the reaction CH2C(CH)O* → CH2C(C)O* + H* on Ru(10-11) | rev-vdW-DF2 | TS C···H distance (bond cleavage): 1.48 Å | transition-state imaginary-mode wavenumber with immobile slab atoms, sign dropped: 738 1/cm | Q_ads^TS (Bader, net): -0.96 e | ZPVE correction to the forward barrier height: -0.13 eV